Simulation summary

rev-vdW-DF2 run on solid W(dmamp)2(NtBu)2, molecular crystal, space group P-1, 2 formula units per primitive cell finished: average W–N bond length = 1.993 angstrom, average W–O bond length = 1.959 angstrom, shortest intermolecular hydrogen–hydrogen contact distance = 2.04 angstrom, shortest intermolecular carbon–carbon contact distance = 3.39 angstrom, shortest C···H contact between neighbouring molecules = 2.87 angstrom